ordered AlSe0.625S0.375 in Pm, (001) in-plane biaxial strain of +1.6% | optB88-vdW | electron effective mass: 0.49 mₑ
PtNiPd2Ge4 in Pm | SevenNet-0 (machine-learned potential) | volume: 16 Å³ per atom
ordered WS0.5Se1.5 in Pmn21 | GFN1-xTB (tight binding) | volume: 18 Å³ per atom
AlRu2Mo in Fm-3m | PW91 | lowest zone-center optical phonon frequency (negative if imaginary): 148.4 cm^-1
Bi in C2/m | DFT (LDA) | DOS within ~0.4 eV of EF: 0.533 states/eV per atom
Cd3Mn in P4/mmm | PET-OMat-S (machine-learned potential) (remark: doubtful: it relaxed to a cell whose proportions differ from the given one's by over 8%) | compression modulus: 48 GPa
WNb in Cmmm, at 12 GPa | DFT-PBE | lowest zone-center optical phonon frequency (negative if imaginary): 170.1 cm^-1
PdPtSi2 in P21, in the CoPdSi2 lattice | DFT-PBEsol | DOS within ~0.2 eV of EF: 0.258 states/eV per atom
CdZnS2 in P3m1, on the lattice of CdZnSe2 | DFT-PBEsol | electron effective mass: 0.11 mₑ
ordered Sn0.125Ge0.25Si0.625 in P3m1, (0001) in-plane biaxial strain of -0.8% | PET-OMat-S (machine-learned potential) | total energy per atom referenced to zero strain: 1.437 meV atom⁻¹ | ⟨σ∥⟩ (tension positive): -1.277 GPa
Sn3Ge2Si in P3m1 | DFT (LDA) (remark: doubtful: so small a gap may close between the k-points) | computed band gap: 0.0 eV
In6AlN3Sb4 in Cm, at 0.5 GPa | DFT-PBE | DOS within ~0.4 eV of EF: 0.246 states/eV per atom